DFT results

Ru(101̄5) surface reaction *Ru(acac)3 → *Ru(acac)2 + *acac, acac: acetylacetonate
functional: RPBE//rev-vdW-DF2
remark: the barrier may be too low, as DFT didn't follow the whole path; the barrier may be far too high, as the path may not begin at the reactant's lowest pose
forward activation barrier from the adsorbed reactant: 0.97 eV
E_a,app (from the gas-phase reactant): -0.48 eV

α-cristobalite SiO2(101) with 4.9 single silanols per nm², Al atom (bonded to 3 O, and to O of the surface) of intact adsorbed Al(OMe)3, coverage 0.61 per nm²
functional: r2SCAN+rVV10
d_min(Al–O): 1.69 angstrom
longest Al–O bond: 1.73 angstrom
Al–O bond length to the surface: 1.93 angstrom
Δz above the uppermost heavy atom of the adsorbate-free surface: 1.6 angstrom

H-covered Al(111) at a coverage of 3.6 H atoms/nm², starting from the clean surface, simulation cell with a 0.83 nm² cross-section parallel to the surface
functional: r2SCAN+rVV10
remark: from a provisional projection
baseline mean ICOHP per surviving Al–Al back bond, prior to modification, surface Al that goes on to bond 1 added H: -1.97 eV
⟨ICOHP⟩ of intact Al–Al backbonds, after modification, surface Al with 1 added H: -1.80 eV

dissociation of adsorbed CH₃NCH₂ into adsorbed CH₂NCH₂ and an adsorbed H atom on Ni-terminated δ-Ni₂Si(100) (axes b < a < c)
functional: harmonic transition-state theory on RPBE//rev-vdW-DF2
log10(k_f/s⁻¹) at 200 °C: 3.3
log10(k_f/s⁻¹) at 300 °C: 4.8
log10(k_f/s⁻¹) at 400 °C: 5.8
log10 k_b (s⁻¹ per site, unit coverages) at 300 °C: 9.8
log10 of the probability of reaction per surface impingement from the gas at 300 °C: -5.3

the reaction CH3CH2CH2CH2* → CH3CH2CH2CH* + H* on Si-terminated tetragonal WSi2(112)
functional: harmonic transition-state theory on optB88-vdW//rev-vdW-DF2
remark: the same calculation in rev-vdW-DF2 missed its lab check on barriers; the barrier may be too low, as DFT didn't follow the whole path
log10(k_f/s⁻¹) at 200 °C: -3.2
log10(k_f/s⁻¹) at 300 °C: -0.4
log10(k_f/s⁻¹) at 400 °C: 1.6
log10 k_b (s⁻¹ per site, unit coverages) at 300 °C: 2.8

Sc₂Au₂Sn (space group No. 127), r²SCAN geometry
functional: r2SCAN meta-GGA
resistivity–mean free path product for transport along a, constant-λ approximation: 42.5 ×10⁻¹⁶ Ω m²
ρ₀λ product along c (constant mean free path approximation): 8.70 ×10⁻¹⁶ Ω m²
resistivity scaling figure of merit ρλ (constant-λ approximation, from orientation-averaged σ): 18.5 ×10⁻¹⁶ Ω m²

the gas-phase reaction HCl + Si(NH2)(OSiH3)3 → NH3 + SiCl(OSiH3)3, second reactant: a molecular model of an amino group on oxide; surface modeled: silicon oxynitride
functional: ωB97X-D3(BJ)
molar activation entropy from infinitely separated reactants along the singlet reaction path at 1 bar and 298 K: -178.2 J/(mol K)
ZPE contribution to ΔH‡ relative to the separated reactants on the singlet surface: 23.3 kJ/mol

clean (111) facet of Cu, reaction [C6H5S]* + HfCp(NMe2)3 → NMe2* + [C6H5S]Hf(C5H5)(NMe2)2 (HfCp(NMe2)3 = (cyclopentadienyl)tris(dimethylamido)hafnium) at a full inhibitor layer of benzenethiol (bound by PhSH → C6H5S* + ½ H2; 5.4 per nm²), less one molecule per cell,, cell footprint 1.48 nm²
functional: r2SCAN+rVV10
remark: not checked against measurements; a surface atom is drawn up, over an unknown barrier; the separated products may be too high
net reaction energy with reactants and products at infinite separation: 2.82 eV

clean α-Al₂O₃(0001), C atom (bonded to N and 3 C; one of 2 alike) of intact adsorbed SiH2(NHtBu)2, adsorption density 0.73 nm⁻²
functional: HSE06 ΔSCF on r2SCAN+rVV10 geometries
remark: not checked against measurements; partly dissociated, with a bond stretched by over 18%; a bond of the surface opens
core-level C 1s binding-energy shift (relative to C bonded to N and 3 C in gaseous SiH2(NHtBu)2): -0.26 eV

gas-phase BH(NH₃) fragmenting into B(NH₃) and atomic hydrogen
functional: B2GP-PLYP-D3(BJ)//ωB97X-D3(BJ)
remark: not checked against measurements; a ground state's spin is unsure
bond dissociation energy (BDE) at 0 K: 3.54 eV

antipolar orthorhombic (Pbca) Hf0.5Zr0.5O2 with S on 3.12% of the anion sites, stress-free, Hf₁₆Zr₁₆O₆₂S₂ SQS supercell, one configuration
functional: r2SCAN meta-GGA
remark: not checked against measurements
theoretical E_g (counting any defect levels): 3.65 eV

initially bare InP(110), after adsorbing 2.7 Cl per nm², reaction Cl(g) → Cl(surface), 1.47 nm² cell
functional: rev-vdW-DF2//r2SCAN+rVV10
remark: r2SCAN+rVV10 missed its lab check on metals; a rebuilt layer, which a real surface needn't reach
mean reaction energy between zero coverage and this coverage: -3.14 eV

the gas-phase reaction MoCpEt(CO)3 → MoCp(CO)3 + Et
functional: ωB97M(2)//PBE0-D3(BJ)
BDE at 298 K: 190.6 kJ/mol

4H-SiC, Na at an interstitial site (Naᵢ), polytype 4H, defect charge +1, defect conc. 1E20/cm3, temp. 300 K, RTA, excl. free-carrier scattering
functional: PBEsol (partly with r2SCAN force constants) + T-matrix and Boltzmann transport
remark: the same calculation in r2SCAN missed its lab check on dopants that give free carriers; the defect's scattering is probably a little low; from a small supercell, whose images affect the defect strongly
phonon frequency at 50% thermal conductivity accumulation: 3.9 THz
MFP below which phonons contribute 50% of the lattice thermal conductivity: 1000 nm

ZrO₂:Ti (6.25 cat%) in the monoclinic P21/c phase, on a (111) polar-phase template at -1% epitaxial strain, in its own energetically favored orientation, one Zr₃₀Ti₂O₆₄ quasirandom configuration
functional: r2SCAN meta-GGA
remark: not checked against measurements; the monoclinic phase is strongly distorted
mean static dielectric constant at fixed strain: 25.0
clamped out-of-plane static permittivity, long axis ≈55° and twofold axis ≈55° from the film normal, normal within its acute angle: 22.4
⟨ε_∞⟩: 4.93
smallest principal value of ε_r^S (static): 17.5
intermediate principal static dielectric constant (strain-clamped): 24.9
maximum principal value of the clamped static dielectric tensor (constant strain): 32.6

reaction IrF6(g) + (CH3)2NNH2(g) → Ir(s) + 2 HCN(g) + 6 HF(g)
functional: CCSD(T) with measured sublimation enthalpies
reaction enthalpy at 298 K: -6.03 eV

an isolated pair of neutral Ga and Nb atoms, lowest electronic state found, relative to the separate atoms
functional: scalar-relativistic CCSD(T)
remark: not checked against measurements
V(r = 0.45 Å): 2707.0 eV
V(r = 0.5 Å): 1997.6 eV
V(r = 0.6 Å): 1074.6 eV
V(r = 0.7 Å): 594.3 eV
V(r = 0.8 Å): 351.9 eV
V(r = 0.9 Å): 219.4 eV

tetragonal-phase (P4mm) PbZr₀.₅Ti₀.₅O₃(001) with NiO₂-terminated LaNiO₃(001) top and bottom contacts shorted together, 17 cation planes thick, ending in PbO, ordered alloy, cubic perovskite LaNiO3 strained to fit the film, abrupt single-domain model, planes counted from the interface that the polarization points away from
functional: r2SCAN+rVV10
remark: not checked against measurements; the electrode is strained by up to 5.1%
average Bader charge of the cations in cation plane 13: 1.40 e
average Bader charge of the cations in cation plane 14: 2.46 e
average Bader charge of the cations in cation plane 15: 1.40 e
average Bader charge of the cations in cation plane 16: 2.46 e
average Bader charge of the cations in cation plane 17: 1.38 e

interstitial O in amorphous In-Ga-Zn oxide (In:Ga:Zn = 5:1:3), at a site where it rests at charge 0 as a peroxide ion, with O bonded to Ga at 1.92 Å, In at 2.46 Å, In at 2.61 Å, and O bonded to Zn at 2.11 Å, In at 2.15 Å, Fermi level at the conduction band minimum, against ½O2
functional: r2SCAN meta-GGA
remark: a learned potential made the glass; not checked against measurements, and a related check on crystals missed; a single hole may be bound too weakly; one site in one model
defect formation energy E^f[X^q] for q = -1: 0.24 eV

aqueous-phase [Ir(OH)₄(H₂O)₂], six-coordinate octahedral, total spin 1/2
functional: ωB97M-V/SMD//B3LYP-D4 with no outer waters
smallest WBI between Ir and coordinated OH⁻: 0.57
max. WBI(Ir–OH): 0.73
smallest Ir–O(water) Wiberg bond index (WBI): 0.27
highest Wiberg bond index (WBI) between Ir and a coordinated water molecule: 0.28

Si(100)-(2×1) surface with every surface dimer terminated by one H per atom, etch step H2O2(g) → H2O (near the surface, with no covalent bond to it) + O (on its neighbour Si and the site's own Si), with the surface's Si-Si (the named bond) parted (the first reaction of H2O2 near the Si-Si back bond of (*Si)2SiF2; once the site has reacted with 1 HF), simulation cell with a 1.18 nm² cross-section parallel to the surface
functional: RPBE//r2SCAN+rVV10
remark: not checked against measurements
E_ads of the reactant prior to reaction (more negative = stronger binding): 0.15 eV
product energy with respect to the separated reactants: -4.52 eV

gas-phase dissociative ionization e⁻ + FeCpCl → FeCl⁺ + Cp + 2 e⁻
functional: PBE0-D3(BJ)//ωB97X-D3(BJ)
remark: not checked against measurements
thermodynamic threshold (T = 0 K): 11.69 eV

non-crystalline In–Ga–Zn oxide with [In]:[Ga]:[Zn] = 4:2:3, O atom (neighbours Zn at 2.02 Å (which has 4 O), Zn at 2.05 Å (4 O), Zn at 2.11 Å (4 O), In at 2.13 Å (5 O); 2.62 Å from the defect) at an O vacancy (charge 0; the missing O was bonded to 2 In, 1 Ga and 1 Zn; nearest metals In at 1.7 Å, Zn at 1.9 Å, In at 2.5 Å, Ga at 2.6 Å and Zn at 3.5 Å)
functional: r2SCAN meta-GGA
remark: such values missed their lab check; a learned potential made the glass; it may ionize in a larger cell
¹⁷O quadrupolar coupling constant C_Q: 3.32 MHz
η_Q: 0.14

Sc₂RuIn (space group No. 123)
functional: LAK
remark: not checked against measurements
spin-summed Fermi surface area: 16.4 Å⁻²
mean Fermi velocity v_F: 7.10 ×10⁵ m/s
Fermi-level DOS per atom: 0.291 states/(eV atom)

an isolated pair of neutral Ne and Kr atoms, lowest electronic state found, the interaction energy over the bare nuclei's repulsion
functional: scalar-relativistic r2SCAN
remark: this method missed its lab check on noble gases' repulsion below 80 eV
interatomic screening function at 2.8 Å separation: 4.05e-05
interatomic screening function at 3 Å separation: 1.32e-05

the gas-phase dissociation BCl(OMe) → BCl + OCH3
functional: ωB97M-V//ωB97X-D3(BJ)
remark: not checked against measurements
bond dissociation energy (BDE) at 0 K: 4.00 eV

amorphous InGaZnO₄, O atom (bonded to 1 In and 3 Zn; 3.77 Å from the defect) at an O vacancy (charge 0; the missing O was bonded to 1 In and 3 Zn; nearest metals Zn at 1.6 Å, Zn at 1.8 Å, In at 1.9 Å, Zn at 2.5 Å and Ga at 3.3 Å)
functional: LAK on r2SCAN geometries
remark: such values missed their lab check; a learned potential made the glass
¹⁷O quadrupolar coupling constant C_Q: -2.30 MHz

Σ5 (001) twist grain boundary in fluorite CoSi2
functional: r2SCAN meta-GGA
remark: not checked against measurements
W_sep (perfect crystal, cleaved on the boundary planes): 5.22 J m-2

rs-Al₀.₈₃Sc₀.₁₇N with 2.08 cation% Gd, stress-free, Al₃₉Sc₈GdN₄₈ SQS supercell, one configuration
functional: HSE06 on r2SCAN+rVV10 geometries
remark: this method missed its lab check; 4f levels left out
theoretical E_g (counting any defect levels): 2.99 eV

amorphous ZrO2 between TiN(001) electrodes, O atom (bonded to 4 Zr at 2.05 to 2.50 Å; 4.4 Å into the amorphous ZrO2 from the electrode's outer plane) in a stack
functional: r2SCAN ΔSCF
remark: atoms' shifts narrowly missed their lab check; one small model of the interface; the stack has a lower, rebuilt form; the shift's zero is unsure by a few tenths of an eV
O 1s core-level shift with respect to the mean binding energy in a-ZrO₂ 3–5.5 Å from the metal: -0.33 eV

wurtzite GaN with O on 6.25% of the anion sites and compensating vacancies on 2.08% of the cation sites, stress-free, Ga47N45O3 cell
functional: HSE06 on r2SCAN+rVV10 geometries
remark: this method missed its lab check
theoretical E_g (counting any defect levels): 2.76 eV

an isolated pair of neutral Ar and Hf atoms, lowest electronic state found, classical scattering by the repulsive part of the potential, Ar striking Hf at rest, by laboratory energy
functional: scalar-relativistic r2SCAN
remark: not checked against measurements
S_n at 122 eV: 158 eV Å²
S_n at 367 eV: 285 eV Å²
S_n at 1224 eV: 503 eV Å²
S_n at 3671 eV: 781 eV Å²